Computed values

When CaNbB4 [P6/mmm] is calculated with r²SCAN, the net magnetic moment μ is 0.00 μB per atom.
We ran r²SCAN on Al$_4$MgLa [No. 216] and found that its net magnetic moment μ is 0.00 μB per atom.
When BN$_4$S$_4$F$_3$ [No. 14] is calculated with r2SCAN+rVV10, the net magnetic moment μ is 0.00 μB per atom.
When Ca7MgF16 [Fm-3m] is calculated with PBE0, the net magnetic moment μ is 0.00 μB per atom.
We ran r²SCAN on Pt$_7$Rh$_2$ [No. 162] and found that its net magnetic moment μ is 0.55 μB per atom.
When TlNa$_5$F$_8$ [No. 71] is calculated with r2SCAN+rVV10, the net magnetic moment μ is 0.00 μB per atom.
When βII-MnLi$_2$SiO$_4$ is calculated with r2SCAN+U, the net magnetic moment μ is 0.00 μB per atom.
We ran r²SCAN on MoUSi [No. 62] and found that its net magnetic moment μ is 0.58 μB per atom.
When Y$_3$GeN$_2$ [No. 12] is calculated with r²SCAN, the net magnetic moment μ is 0.00 μB per atom.
We ran r2SCAN+rVV10 on CuZr$_2$Sb$_3$ [No. 115] and found that its net magnetic moment μ is 0.00 μB per atom.
We ran r²SCAN on olivine-type GaYCaO$_4$ and found that its net magnetic moment μ is 0.00 μB per atom.
When SnCu$_2$Se$_2$S [No. 36] is calculated with r2SCAN+rVV10, the net magnetic moment μ is 0.00 μB per atom.
We ran r2SCAN+rVV10 on BiPb$_{31}$Se$_{32}$ [No. 221] and found that its net magnetic moment μ is 0.00 μB per atom.
We ran r²SCAN on NaLiBi2 [P4/mmm] and found that its net magnetic moment μ is 0.00 μB per atom.
When tetragonal Cu$_2$S is calculated with r2SCAN+rVV10, the net magnetic moment μ is 0.00 μB per atom.
We ran r2SCAN+rVV10 on LiLaBi [P63/mmc] and found that its net magnetic moment μ is 0.00 μB per atom.
When Sn3SbTe6 [P21/m] is calculated with r2SCAN+rVV10, the net magnetic moment μ is 0.00 μB per atom.
We ran r2SCAN+U on Co$_2$CaO$_4$ [No. 88] and found that its net magnetic moment μ is 0.00 μB per atom.
When fcc Ti is calculated with r²SCAN (remark: the magnetic order is undecided), the net magnetic moment μ is 0.00 μB per atom.
We ran r²SCAN on GaRh$_3$Sc$_2$ [No. 164] and found that its net magnetic moment μ is 0.00 μB per atom.
When stillwellite-type LaGeBO$_5$ [No. 144] is calculated with r²SCAN, the net magnetic moment μ is 0.00 μB per atom.
When RbCO$_2$N$_4$ [No. 15] is calculated with r2SCAN+rVV10, the net magnetic moment μ is 0.00 μB per atom.
When PbTb2Te4 [Pnma] is calculated with r2SCAN+rVV10 (remark: 4f moments left out), the net magnetic moment μ is 0.00 μB per atom.
When Cd$_2$Hf$_4$O [No. 12] is calculated with r²SCAN, the net magnetic moment μ is 0.00 μB per atom.
We ran r2SCAN+rVV10 on Bi2Sb2Te3Se3 [R3m] and found that its net magnetic moment μ is 0.00 μB per atom.
When Pd$_9$LaBa$_2$ [No. 166] is calculated with r²SCAN, the net magnetic moment μ is 0.00 μB per atom.
We ran r²SCAN on GaCo$_3$Mn$_2$ [No. 65] and found that its net magnetic moment μ is 1.41 μB per atom.
We ran r2SCAN+rVV10 on MnSb$_2$Se$_4$ [No. 12] and found that its net magnetic moment μ is 0.00 μB per atom.
We ran r²SCAN on Hf2AgCd [P4mm] and found that its net magnetic moment μ is 0.00 μB per atom.
We ran HSE06+D3 on InSbTe$_3$ [No. 160] and found that its net magnetic moment μ is 0.00 μB per atom.
When ZnSr$_2$Ge$_2$O$_7$ melilite is calculated with r²SCAN, the net magnetic moment μ is 0.00 μB per atom.
We ran r2SCAN+rVV10 on Zr$_4$PSe$_5$ [No. 12] and found that its net magnetic moment μ is 0.00 μB per atom.